Calculated properties

When a neutral vacant Ag site in Ga2AgRh2 [P4/mbm] (30-atom supercell, elemental reference states) is calculated with DFT-PBEsol (remark: doubtful: a reported test of magnetic order or of stability may not show what is said of it), the formation energy is 0.31 eV.
We ran SevenNet-l3i5 (machine-learned potential) on a neutral Se vacancy in NbBSe [R-3m] (24-atom cell, from the pure elements) (remark: doubtful: it includes the strain energy of another functional's geometry) and found that its formation energy is 1.32 eV.
When a neutral vacant Ni site in Ga2NiPtSr [P4/nmm] (30-atom supercell, elemental reference states) is calculated with DFT-r2SCAN, the formation energy is 0.48 eV.
We ran DFT-r2SCAN on a neutral vacant Ru site (site 3 of 3) in Ru3Ta [C2/m] (in the tantalum-rich limit, using a cell of 32 atoms) and found that its formation energy is 2.44 eV.
We ran DFT-r2SCAN on a neutral vacant In site (8-fold site) in In5Ru4La9 [I4/mmm] (36-atom supercell, elemental reference states) and found that its formation energy is 2.25 eV.
When a neutral vacant Rh site in RhRu3Y4 [P4/mmm] (32-atom supercell, elemental reference states) is calculated with DFT (LDA) (remark: doubtful: it includes the strain energy of another functional's geometry), the formation energy is 1.51 eV.
When a neutral Hg antisite on the Te site (next to 3 Cd and 1 Hg) in HgCdSeTe [P3m1] (32-atom supercell, elemental reference states) is calculated with DFT-PBEsol, the formation energy is 1.99 eV.
When a neutral Ge vacancy in Ir3Ge [I4/mcm] (32-atom cell, Ir-rich) is calculated with DFT-PBEsol, the formation energy is 2.97 eV.
We ran DFT-PBEsol on a neutral vacant Ga site in GaAu2Ti [P4/mmm] (32-atom supercell, elemental reference states) and found that its formation energy is 0.28 eV.
When a neutral vacant O site (site 3 of 4) in Al4BaO7 [C2/c] (48-atom supercell, elemental reference states) is calculated with MACE-MPA-0 (machine-learned potential), the formation energy is 6.29 eV.
When a neutral Sr antisite on the Ba site in SrBa2B2O6 [C2/m] (33-atom supercell, elemental reference states) is calculated with DFT-PBEsol, the formation energy is 0.14 eV.
We ran DFT-HSE06 on a neutral Rb vacancy in Rb2MgCdF6 [P4/mmm] (40-atom cell, from the pure elements) (remark: doubtful: it includes the strain energy of another functional's geometry) and found that its formation energy is 7.17 eV.
We ran DFT-PBEsol on a neutral Cl vacancy in a sheet of HgTeCl (36-atom cell, from the pure elements) and found that its formation energy is 2.37 eV.
We ran SevenNet-l3i5 (machine-learned potential) on a neutral Cu interstitial defect in V2W2S5Te3 [P3m1] (36-atom supercell, elemental reference states) (remark: doubtful: it includes the strain energy of another functional's geometry) and found that its formation energy is -0.08 eV.
We ran BLYP on a neutral Ca antisite on the Ir site in Ir2CaBaN2 [P-4m2] (24-atom supercell, elemental reference states) (remark: doubtful: it includes the strain energy of another functional's geometry) and found that its formation energy is 1.37 eV.
When a neutral N vacancy (site 1 of 4) in Y6ScAlN8 [P2/m] (32-atom cell, from the pure elements) is calculated with DFT-HSE06 (remark: doubtful: it includes the strain energy of another functional's geometry), the formation energy is 2.93 eV.
We ran DFT-HSE06 on a neutral H interstitial defect in SnPt6Nb [P4/mmm] (32-atom supercell, elemental reference states) (remark: doubtful: it includes the strain energy of another functional's geometry) and found that its formation energy is 0.91 eV.
When a neutral Zn-on-Zr antisite in HfZrZn4 [F-43m] (24-atom cell, from the pure elements) is calculated with mBEEF (remark: doubtful: it includes the strain energy of another functional's geometry), the formation energy is 0.54 eV.
We ran r2SCAN+SOC on a neutral Ca antisite on the Pt site (site 1 of 2) in Pt2Ca [P6_3/mmc] (in the platinum-rich limit, using a cell of 36 atoms) (remark: doubtful: it includes the strain energy of another functional's geometry) and found that its formation energy is 3.29 eV.
We ran r2SCAN+rVV10 on a neutral vacant Ni site (4-fold site) in Ni5CuTe8 [I-4m2] (28-atom supercell, elemental reference states) and found that its formation energy is 0.30 eV.
When a neutral Zr vacancy (next to 5 Ni, 7 V and 4 Zr) in ZrVNi [Amm2] (36-atom cell, from the pure elements) is calculated with DFT-HSE06 (remark: doubtful: it includes the strain energy of another functional's geometry), the formation energy is 3.01 eV.
When a neutral Ti-on-Ge antisite in Na2TiGeO5 [P4/nmm] (36-atom cell, from the pure elements) is calculated with DFT-PBEsol, the formation energy is -3.83 eV.
We ran WC on a neutral vacant S site (site 5 of 5) in Zn5CdS5Se [Cm] (36-atom supercell, elemental reference states) (remark: doubtful: it includes the strain energy of another functional's geometry) and found that its formation energy is 3.72 eV.
We ran DFT-HSE06 on a neutral B interstitial in WPdNi2Ge2 [P4mm] (24-atom cell, from the pure elements) (remark: doubtful: it includes the strain energy of another functional's geometry) and found that its formation energy is 0.63 eV.